Simulation summary

* P at the Σ5 symmetric tilt grain boundary on the (310) plane with [001] tilt axis in fcc Cu, 1 solute atom per 0.81 nm²: DFT-PBEsol (remark: the same calculation in r2SCAN missed its lab check) segregation energy at the most stable site, relative to a substitutional site in bulk Cu (negative = favorable segregation) -0.71 eV